In₂GaP₃ in P3m1, neutral vacant In site (site 2 of 2), 24-atom supercell
functional: PBEsol
mean radial displacement of the defect's first coordination shell (positive outward): -0.272 Å
largest atomic shift in the host crystal: 0.303 Å

ZrTiN in Pmn2₁, neutral vacant Zr site, 24-atom supercell
functional: LDA
mean radial displacement of the defect's first coordination shell (positive outward): 0.050 Å
largest atomic shift in the host crystal: 0.112 Å

Ga₂AlPAs₂ in Pm, neutral antisite As on the P sublattice (next to 3 Al and 1 Ga), 24-atom supercell
functional: PBEsol
mean radial displacement of the defect's first coordination shell (positive outward): 0.055 Å
largest atomic shift in the host crystal: 0.064 Å

W₃MoS₈ in P6̄m2, neutral vacant W site (site 1 of 2), 36-atom supercell
functional: rVV10
mean radial displacement of the defect's first coordination shell (positive outward): -0.001 Å
largest atomic shift in the host crystal: 0.331 Å

wurtzite InP, neutral vacant P site, 36-atom supercell
functional: PBE
mean radial displacement of the defect's first coordination shell (positive outward): -0.159 Å
largest atomic shift in the host crystal: 0.330 Å

Ga2Al2GeO8 in C2/m, neutral Ge-on-Ga antisite, 26-atom cell
functional: PBE
mean radial displacement of the defect's first coordination shell (positive outward): 0.029 Å
largest atomic shift in the host crystal: 0.067 Å

zincblende InAs in F4̄3m, neutral vacant In site, 32-atom supercell
functional: PBE
mean radial displacement of the defect's first coordination shell (positive outward): -0.299 Å
largest atomic shift in the host crystal: 0.299 Å

HfZr₂TiO₈ in I4̄2m, neutral vacant Zr site, 24-atom supercell
functional: PBEsol
mean radial displacement of the defect's first coordination shell (positive outward): 0.424 Å
largest atomic shift in the host crystal: 1.252 Å

Si₂CGe in P6₃mc, neutral vacant Si site (3-fold site), 32-atom supercell
functional: PBEsol
mean radial displacement of the defect's first coordination shell (positive outward): 0.060 Å
largest atomic shift in the host crystal: 1.870 Å

Zr₃Ti₄N₇ in C2/m, neutral antisite Zr on the Ti sublattice (site 1 of 2), 42-atom supercell
functional: PBEsol
mean radial displacement of the defect's first coordination shell (positive outward): 0.058 Å
largest atomic shift in the host crystal: 0.066 Å

ReNCl₄ in I4, neutral antisite Cl on the N sublattice, 24-atom supercell
functional: rev-vdW-DF2
mean radial displacement of the defect's first coordination shell (positive outward): 0.492 Å
largest atomic shift in the host crystal: 0.589 Å

Li₂MnF₆ in P4₂/mnm, neutral vacant F site (site 2 of 2), 36-atom supercell
functional: PBEsol
mean radial displacement of the defect's first coordination shell (positive outward): 0.186 Å
largest atomic shift in the host crystal: 0.300 Å

HfNb2VC4 in R3m, neutral C vacancy (next to 3 Hf and 3 Nb), 32-atom cell
functional: PBE
mean radial displacement of the defect's first coordination shell (positive outward): 0.058 Å
largest atomic shift in the host crystal: 0.070 Å

Sn₃GeO₈ in Immm, neutral vacant Sn site (site 2 of 2), 24-atom supercell
functional: PBEsol
mean radial displacement of the defect's first coordination shell (positive outward): 0.078 Å
largest atomic shift in the host crystal: 0.172 Å

Sc₂TiSiO₇ in Cm, neutral vacant O site (site 4 of 5), 33-atom supercell
functional: PBEsol
mean radial displacement of the defect's first coordination shell (positive outward): -0.011 Å
largest atomic shift in the host crystal: 0.216 Å

K₂TiF₆ in P3̄m1, neutral vacant F site, 27-atom supercell
functional: PBEsol
mean radial displacement of the defect's first coordination shell (positive outward): 0.178 Å
largest atomic shift in the host crystal: 1.015 Å

Hf2TaNbN4 in P3m1, neutral N vacancy (next to 3 Hf and 3 Ta), 32-atom cell
functional: PBE
mean radial displacement of the defect's first coordination shell (positive outward): -0.002 Å
largest atomic shift in the host crystal: 0.043 Å

SnPb2Ge3 in I-4m2, neutral Ge-on-Sn antisite, 30-atom cell
functional: PBEsol
mean radial displacement of the defect's first coordination shell (positive outward): -0.147 Å
largest atomic shift in the host crystal: 0.148 Å

Y3ScCu4 in Im-3m, neutral Y vacancy, 32-atom cell
functional: PBE
mean radial displacement of the defect's first coordination shell (positive outward): 0.129 Å
largest atomic shift in the host crystal: 0.214 Å

NiS in P3̄m1, neutral vacant Ni site, 36-atom supercell
functional: PBE
mean radial displacement of the defect's first coordination shell (positive outward): -0.045 Å
largest atomic shift in the host crystal: 0.187 Å

Fe₃Sn in P6₃/mmc, neutral antisite Fe on the Sn sublattice, 24-atom supercell
functional: PBEsol
mean radial displacement of the defect's first coordination shell (positive outward): -0.064 Å
largest atomic shift in the host crystal: 0.100 Å

HfZrSe₄ in P3̄m1, neutral vacant Zr site, 36-atom supercell
functional: PBE+D3(BJ)
mean radial displacement of the defect's first coordination shell (positive outward): -0.127 Å
largest atomic shift in the host crystal: 0.143 Å

SrTiO₃ in R3m, neutral vacant Ti site, 35-atom supercell
functional: PBEsol
mean radial displacement of the defect's first coordination shell (positive outward): 0.112 Å
largest atomic shift in the host crystal: 0.200 Å

NbMoAl10 in R-3, neutral Mo-on-Nb antisite, 48-atom cell
functional: PBE
mean radial displacement of the defect's first coordination shell (positive outward): -0.018 Å
largest atomic shift in the host crystal: 0.023 Å

SnSi₂C₃ in I4̄m2, neutral antisite C on the Sn sublattice, 30-atom supercell
functional: PBEsol
mean radial displacement of the defect's first coordination shell (positive outward): -0.437 Å
largest atomic shift in the host crystal: 0.437 Å

LaCuOSe in P4/nmm, neutral La vacancy, 32-atom cell
functional: r2SCAN
mean radial displacement of the defect's first coordination shell (positive outward): 0.241 Å
largest atomic shift in the host crystal: 0.241 Å

CaCuO₂ in P4/mmm, neutral vacant Ca site, 32-atom supercell
functional: r2SCAN
mean radial displacement of the defect's first coordination shell (positive outward): 0.133 Å
largest atomic shift in the host crystal: 0.143 Å

In₂Ga₃AlAs₆ in P3m1, neutral antisite Ga on the In sublattice (site 1 of 2), 36-atom supercell
functional: PBEsol
mean radial displacement of the defect's first coordination shell (positive outward): -0.124 Å
largest atomic shift in the host crystal: 0.140 Å

H₂MnO₂ in C2/m, neutral vacant H site, 30-atom supercell
functional: rev-vdW-DF2
mean radial displacement of the defect's first coordination shell (positive outward): 0.131 Å
largest atomic shift in the host crystal: 0.490 Å

SnZnSeTe in R3m, neutral Zn vacancy, 28-atom cell
functional: PBE+D3(BJ)
mean radial displacement of the defect's first coordination shell (positive outward): -0.538 Å
largest atomic shift in the host crystal: 1.353 Å

orthorhombic LaScO3 in Pnma, neutral Sc vacancy, 40-atom cell
functional: PBEsol
mean radial displacement of the defect's first coordination shell (positive outward): 0.109 Å
largest atomic shift in the host crystal: 0.222 Å

CaCo₂As₂ in I4/mmm, neutral antisite As on the Co sublattice, 25-atom supercell
functional: PBEsol
mean radial displacement of the defect's first coordination shell (positive outward): 0.235 Å
largest atomic shift in the host crystal: 0.595 Å